DFT results

| Crystal | Symmetry | Functional | Result |
|---|---|---|---|
| FeS | Cmme | r2SCAN+rVV10 | elastic constant C11 126 GPa; elastic constant C12 6.1 GPa; elastic constant C13 15.0 GPa; elastic constant C22 120 GPa; elastic constant C23 16.9 GPa; elastic constant C33 29.2 GPa |
| BaNiAl4 | Cmcm | r²SCAN | elastic constant C11 133 GPa; elastic constant C12 30.6 GPa; elastic constant C13 49.0 GPa; elastic constant C22 89.8 GPa; elastic constant C23 24.7 GPa; elastic constant C33 121 GPa |
| LaNiZn2 | Cmcm | r²SCAN | elastic constant C44 37.0 GPa; elastic constant C55 65.2 GPa; elastic constant C66 21.5 GPa |
| CuTe2I | P21/c | r2SCAN+rVV10 | elastic constant C11 68.0 GPa; elastic constant C12 22.6 GPa; elastic constant C13 12.7 GPa; elastic constant C22 21.0 GPa; elastic constant C23 12.5 GPa; elastic constant C33 27.7 GPa |
| 21R-carborundum | - | r²SCAN | elastic constant C11 523 GPa; elastic constant C12 110 GPa; elastic constant C13 51.9 GPa; elastic constant C33 575 GPa; elastic constant C44 175 GPa; elastic constant C14 7.9 GPa |
| Zr3Cu4Al2 | C2/m | r²SCAN | elastic constant C11 199 GPa; elastic constant C12 105 GPa; elastic constant C13 80.3 GPa; elastic constant C22 200 GPa; elastic constant C23 93.5 GPa; elastic constant C33 190 GPa |
| Sr2InRuO6 | C2/m | r²SCAN | elastic constant C46 -4.7 GPa |
| KBe2(BO3)F2 | R32 | r²SCAN | elastic constant C11 240 GPa; elastic constant C12 65.6 GPa; elastic constant C13 19.2 GPa; elastic constant C33 28.4 GPa; elastic constant C44 21.9 GPa; elastic constant C14 6.5 GPa |
| BaScIrO6 | P312 | r²SCAN | elastic constant C11 159 GPa; elastic constant C12 87.5 GPa; elastic constant C13 54.3 GPa; elastic constant C33 92.4 GPa; elastic constant C44 30.1 GPa; elastic constant C15 -14.7 GPa |
| Sc5CuGa4 | P4/mmm | r²SCAN | elastic constant C11 124 GPa; elastic constant C12 53.6 GPa; elastic constant C13 79.9 GPa; elastic constant C33 100 GPa; elastic constant C44 69.0 GPa; elastic constant C66 70.6 GPa |
| Na2SrMnV2O8 | P21/c | r2SCAN+U | elastic constant C46 1.3 GPa |
| V2O3(SeO4)2 | C2/c | r²SCAN | elastic constant C44 26.0 GPa; elastic constant C55 35.5 GPa; elastic constant C66 29.4 GPa; elastic constant C15 3.8 GPa; elastic constant C25 -8.5 GPa; elastic constant C35 -11.5 GPa |
| YCrO4F | C2/m | r²SCAN | elastic constant C11 124 GPa; elastic constant C12 34.2 GPa; elastic constant C13 58.7 GPa; elastic constant C22 183 GPa; elastic constant C23 34.5 GPa; elastic constant C33 138 GPa |
| AgCr4SnSe8 | F-43m | r²SCAN | elastic constant C11 86.6 GPa; elastic constant C12 57.2 GPa; elastic constant C44 27.0 GPa |
| Hf3AlC2 MAX phase | - | r²SCAN | elastic constant C11 364 GPa; elastic constant C12 77.2 GPa; elastic constant C13 75.7 GPa; elastic constant C33 302 GPa; elastic constant C44 124 GPa |
| Zr4N5 | I4/m | r²SCAN | elastic constant C16 -14.7 GPa |
| GaTa2V2Se8 | Imm2 | r²SCAN | elastic constant C11 125 GPa; elastic constant C12 26.5 GPa; elastic constant C13 40.3 GPa; elastic constant C22 103 GPa; elastic constant C23 40.1 GPa; elastic constant C33 101 GPa |
| Cu3Ag | Pmmn | r²SCAN | elastic constant C44 84.4 GPa; elastic constant C55 42.8 GPa; elastic constant C66 79.4 GPa |
| C16H26Cl2N2O16 | P-1 | r2SCAN+rVV10 | elastic constant C11 25.9 GPa; elastic constant C12 14.3 GPa; elastic constant C13 16.9 GPa; elastic constant C22 53.2 GPa; elastic constant C23 18.1 GPa; elastic constant C33 24.1 GPa |
| ZrCuSiAs-type LaMnAsO | P4/nmm | r²SCAN | elastic constant C11 158 GPa; elastic constant C12 37.7 GPa; elastic constant C13 46.5 GPa; elastic constant C33 96.8 GPa; elastic constant C44 36.3 GPa; elastic constant C66 54.7 GPa |
| BiCdO2Cl | P21/m | r2SCAN+rVV10 | elastic constant C46 -17.2 GPa |
| Ca3Mg7Zn2 | R-3m | r²SCAN | elastic constant C11 61.8 GPa; elastic constant C12 21.1 GPa; elastic constant C13 20.9 GPa; elastic constant C33 72.8 GPa; elastic constant C44 25.7 GPa; elastic constant C14 4.7 GPa |
| Hf4Cr4Si7 | I4/mmm | r²SCAN | elastic constant C11 297 GPa; elastic constant C12 75.3 GPa; elastic constant C13 64.7 GPa; elastic constant C33 286 GPa; elastic constant C44 112 GPa; elastic constant C66 99.7 GPa |
| Sr4Rh3C5 | C2/m | r²SCAN | elastic constant C46 2.6 GPa |